{"formula": "Fe6PtPd", "sg": "Fm-3m", "xc": "AM05", "magnetic moment [μB/atom]": 2.07}
{"formula": "barium hafnium manganese oxide (Ba3HfMn2O9)", "sg": "No. 164", "case": "shear strain of +4.5% between the [0001] and [11-20] directions", "xc": "TASK", "magnetic moment [μB/atom]": 0.00}
{"formula": "Er2CCl2", "sg": "P-3m1", "xc": "HSE06+D3(BJ)", "magnetic moment [μB/atom]": 1.20}
{"formula": "hexagonal EuCl3", "xc": "DFT (PBEsol)", "magnetic moment [μB/atom]": 1.50}
{"formula": "manganese platinum silicide (MnPt7Si2)", "sg": "No. 139", "xc": "DFT (PBEsol)", "magnetic moment [μB/atom]": 0.42}
{"formula": "NiO", "sg": "I4/mmm", "case": "spins parallel", "xc": "rev-vdW-DF2", "magnetic moment [μB/atom]": 0.64}
{"formula": "Nb-Co compound NbCo2", "sg": "No. 194", "xc": "MS0", "magnetic moment [μB/atom]": 0.90}
{"formula": "Mn-Ni compound Mn7Ni", "sg": "No. 47", "xc": "BEEF-vdW", "remark": "doubtful", "magnetic moment [μB/atom]": 0.15}
{"formula": "ErLi2Au3", "sg": "P4/mmm", "xc": "DFT (PBEsol)", "remark": "not the ground state; doubtful: a reported test of magnetic order or of stability may not show what is said of it", "magnetic moment [μB/atom]": 0.40}
{"formula": "VZrSi2O7", "sg": "No. 5", "case": "in the ferromagnetic phase", "xc": "revTPSS", "magnetic moment [μB/atom]": 0.27}
{"formula": "Ti-Fe-In compound TiFe2In", "sg": "No. 123", "case": "up-up-down-down spin configuration", "xc": "WC", "magnetic moment [μB/atom]": 0.00}
{"formula": "MnTaSe3", "sg": "P21/m", "case": "at 1 GPa", "xc": "r2SCAN+rVV10", "magnetic moment [μB/atom]": 0.00}